First-principles data

HSE run on rutile stannic oxide (space group P4₂/mnm), Tc_Sn defect, charge 0, spin 3/2, about D2h symmetry, nucleus: Tc with 6 O at 2.02 to 2.03 Å, part of the defect and with the most spin (remark: not checked against measurements) finished: eQV_zz/h for the technetium-99 nucleus = -14.4 MHz, asymmetry of the EFG tensor = 0.18